Within rev-vdW-DF2, Mo(PhEt)2 adsorbed on Mo(321) precovered with 7.8 H per nm² (1.67 nm² cell, PhEt: ethylbenzene) (remark: an adsorbate's ring lies on the surface, and has nearly left its metal) is found to have a total net Bader charge summed over the adsorbate atoms of -1.45 e, a work function shift upon adsorption of -1.33 eV and a highest harmonic vibrational frequency of the adsorbate of 3089 cm⁻¹. Ir(EtCp)(CO)2 adsorbed on Ir(111) precovered with 1.9 (EtCp) per nm² (1.61 nm² cell) was studied in rev-vdW-DF2 (remark: an adsorbate's ring lies on the surface, and has nearly left its metal), where its total net Bader charge summed over the adsorbate atoms equals -0.57 e, its work function shift upon adsorption equals 0.28 eV and its highest harmonic vibrational frequency of the adsorbate equals 3054 cm⁻¹.